Simulation summary

Compound, Space group, Theory, Wavelength (dip in reflectance) [nm], Reflectance (dip in reflectance) [%]
Cr2Co3Ni3, #47, DFT (r2SCAN), 430, 64
HfFe2Al5, #139, DFT (r2SCAN), 440, 48
SnAsSe3, #186, r2SCAN+rVV10, 470, 49
Y3As2, #164, r2SCAN+rVV10, 510, 21
Y3AgAl8, #160, DFT (r2SCAN), 410, 57
LaRhIrP2, #129, DFT (r2SCAN), 440, 38
CaLaPt2In4, #38, DFT (r2SCAN), 550, 51
Sr3Pd6As4P2, #71, DFT (r2SCAN), 510, 37
Ta8Mo, I4/mmm, DFT (r2SCAN), 560, 43
HoMn2Si2, #139, DFT (r2SCAN), 510, 44
Sc8As3SeS4, #166, DFT (r2SCAN), 680, 19
ordered Ta0.1Nb0.9, #123, DFT (r2SCAN), 590, 52
YPt6Sn, P4/mmm, DFT (r2SCAN), 550, 55
Y2Cu4GaAl3, P-4m2, DFT (r2SCAN), 530, 35
Sc2NiPdC, P4/mmm, DFT (r2SCAN), 410, 30
ullmannite-type PdSbS, -, DFT (r2SCAN), 530, 36
Ge5Se6, #12, DFT (r2SCAN), 420, 54
Cu15Al4Si, P4/mmm, DFT (r2SCAN), 530, 45
YSnSi, #63, DFT (r2SCAN), 450, 48
CuCoMn4S8, F-43m, DFT (r2SCAN), 620, 30
Cu4AgBi, #216, DFT (r2SCAN), 460, 55
Dy3Cu4Sn4, #71, DFT (r2SCAN), 610, 45
AgZn2Ga, Imm2, DFT (r2SCAN), 510, 77
Cr2AlC, R-3m, DFT (r2SCAN), 440, 43
Ba3ZnIn, Cmcm, r2SCAN+rVV10, 600, 55
BaCaCu2Zn2, #164, DFT (r2SCAN), 630, 63
FePd2Ag, #123, DFT (r2SCAN), 660, 54
TaAl12, #204, DFT (r2SCAN), 540, 69
SrMnAl3, Pm-3m, DFT (r2SCAN), 440, 39
Zr4Ru5Sn, #123, DFT (r2SCAN), 570, 48
LaOs4Sb12, #204, DFT (r2SCAN), 720, 46
MgCu2Ga, #194, DFT (r2SCAN), 420, 46